First-principles data

[DFT (r2SCAN)] IrCoWV in Pmmm, No. 47 (remark: metallic, and in good metals electrons carry most of the heat): Pugh's ratio B/G = 2.16, longitudinal speed of sound = 5.40 km s⁻¹, transverse acoustic velocity = 2.89 km s⁻¹, average sound velocity = 3.23 km s⁻¹, Debye temperature θ_D = 405 K, κ_min = 1.1 W/(m K)
[r²SCAN+rVV10] Cs₄HSeBr in I4mm, No. 107: d_NN(Cs–H) = 2.82 Å, d_NN(Cs–Se) = 3.49 Å, d_NN(Cs–Br) = 3.62 Å
[DFT (r2SCAN)] HfGeSi in Cmcm, No. 63: unsigned quadrupole coupling constant (QCC) of Ge = 72.8 MHz, highest Ge NQR frequency = 12.0 MHz, electric field gradient V_zz at Si = -4.54 ×10²¹ V/m², Si-site field-gradient asymmetry parameter = 0.04
[DFT (r2SCAN)] InTi₄C in Cmcm, No. 63: magnetic moment per atom = 0.0 Bohr magnetons per atom